First-principles data

With LDA, we obtain for the (0001) surface of β-Ge3N4 (t_film = 6.2 Å) (remark: doubtful: it includes the strain energy of another functional's geometry) a surface energy per unit area of 2.30 J m⁻².
Calculations on the (001) surface of GeSi2 in C2/m (19.2-Å-thick slab passivated with hydrogen) with GGA-PBE yield a CBM depth below vacuum of 3.71 eV.
With rSCAN, we obtain for ordered CdTe0.75Se0.25 in P-43m (remark: doubtful: it includes the strain energy of another functional's geometry) a mixing energy relative to CdTe and CdSe in the F-43m structure of 10.91 meV atom⁻¹.
Calculations on the (100) surface of InAl4Sb5 in Imm2 (6.7 Å film) with GGA-PBE yield a calculated E_g of 0.17 eV.
Calculations on the (11-20) surface of Zr4AlPb in P-6m2 (t_film = 10.0 Å) with GGA-PBE yield a density of states within about 0.2 eV of the Fermi energy of 0.936 states/eV per atom.
With LDA, we obtain for a sheet of WSSe in R3m (2-layer stack) a harmonic average of the effective mass of holes over crystal directions of 0.897 m_e.
Calculations on LuInTa2O8 in P2 with GGA-PBEsol yield a total (electronic + ionic) dielectric constant of 19.0.
Calculations on the La_Sr defect in SrZnNF in P4/nmm (12.5% La-doped) with GGA-PBEsol yield a calculated widest gap in the density of states around E_F of 1.319 eV and a calculated occupied-unoccupied gap of 0.000 eV.